Crystal & Case & Theory & Remark & +1/0 CTL relative to the InP VBM [eV] & 0/-3 CTL relative to the InP VBM [eV] \\
\hline
vacant In site near the interface of Al$_{2}$O$_{3}$ with In-terminated InP(001) & site 3.5 Å inside InP from interface 1, where the upper (001) face of InP, terminated by cations, meets Al$_{2}$O$_{3}$, with 4 P nearest neighbours & HISS & one site in one model; the defect moves or rebonds away from this site; the same calculation in HSE06 missed its lab check & 1.44 & 1.65 \\